First-principles data

We ran r2SCAN+D3(BJ)-ATM on a neutral missing Sr atom (16-fold site) in GaPd2Sr (space group R-3m) (supercell of 48 atoms) and found that its D(E) averaged from about 0.4 eV below to about 0.4 eV above EF is 0.387 states/eV per atom. When SrCu2O3 (space group Cmmm) is calculated with vdW-DF3-opt2, the D(E) averaged from about 0.4 eV below to about 0.4 eV above EF is 0.308 states/eV per atom.